First-principles data

Task: estimate the vdW-DF2 result for the MoPt₃Ni₃ (0001) surface (space group P6₃/m, #176) (6.4 Å film) (remark: doubtful: it includes the strain energy of another functional's geometry).
Answer: surface energy 1.07 J/m2

Q: What does r²SCAN give for the CsVSSe₂ (010) surface (space group P1̄, #2) (6.6 Å film)?
A: The ionization energy is 4.24 eV.

Q: What does r²SCAN give for Y3ScGe8 (space group C222)?
A: The mean distance from Sc to its 12 nearest neighbours is 3.181 Å.

Q: What does HSE12s give for Rb₂CdFCl₃ (space group Immm, #71)?
A: The calculated band gap is 5.12 eV.

Q: What does HISS give for the (100) surface of LaPtGa3 (space group I4mm) (4.3 Å film)?
A: The work function is 4.19 eV.

Q: What does LDA give for La₂Lu₂Co₂Sn₅ (space group Cm, #8) (remark: doubtful: it includes the strain energy of another functional's geometry)?
A: The energy of mixing from Lu4Co2Sn5 and La4Co2Sn5 in the C2/m structure is 23.78 meV/atom.

Task: estimate the r²SCAN result for the Zr₂IrPtSi₂ (100) surface (space group Pmn2₁, #31) (7.8 Å film).
Answer: surface energy 2.47 J/m2

Task: estimate the GGA-PBEsol result for the (100) surface of Ru3Ga2Al (space group Cmmm) (4.2 Å film).
Answer: work function 4.68 eV